Computed values

| formula | space group | case | theory | remark | result |
|---|---|---|---|---|---|
| Ge2 Mn2 Zr1 (100) | I4/mmm | 5.6 Å film | DFT-LDA | - | work function Φ 4.33 eV |
| ScSbSe3 | Cm | - | r2SCAN+D3(BJ)-ATM | - | V/N 25.6 Å3/atom |
| H1 Nb1 S2 | R3m | - | rev-vdW-DF2 | without LO-TO splitting | highest-frequency Γ mode without LO–TO splitting 1434 1/cm |
| Co1 Fe1 Ni1 | P4/mmm | - | optPBE-vdW | doubtful: it includes the strain energy of another functional's geometry | formation energy from the elements 0.01 eV per atom |
| Cu1 O8 P2 Zn2 (001) | P-1 | 6.1 Å film | BEEF-vdW | - | highest spin magnetic moment among all atomic sites 0.599 μB |
| Ca6O5F | C2/m | (010) surface, 5.1 Å film | SevenNet-0 (machine-learned potential) | - | γ_surf 1.24 J/m2 |
| Fe4Ni5 | I4/mmm | (100) surface, 11.3 Å film | DFT (PBEsol) | - | DOS near E_F (about ±0.2 eV) 1.092 states/eV per atom; spin polarisation in the vicinity of the Fermi level -66.81 %; highest spin magnetic moment among all atomic sites 2.935 μB |
| Bi1 Ga1 Pd2 Ti2 (110) | I-42d | 4.3 Å film | r2SCAN meta-GGA | - | ionisation energy 4.24 eV |